monoclinic Nb5VN3 (space group Cm), +0.75% biaxial strain parallel to (001) / PBE / maximum first-shell Nb–neighbour separation r_max: 2.215 Å / εzz (z normal to the (001) plane): -0.625 %
orthorhombic Ga2Al2AsP3 (space group Fmm2) / PET-OMat-S (machine-learned potential) / E_form: -0.49 eV per atom